Computed values

ωB97X-D3(BJ) predicts that an intermediate of the gas-phase ligand exchange TaCl5 + Ga(CH3)3 → Ta(CH3)Cl4 + Ga(CH3)2Cl (singlet, with both the old and the new bonds) has a r_Ga–Cl (bond formed during the reaction) of 2.33 Å and a MBO(Ga–Cl) for the bond formed during the reaction of 0.48.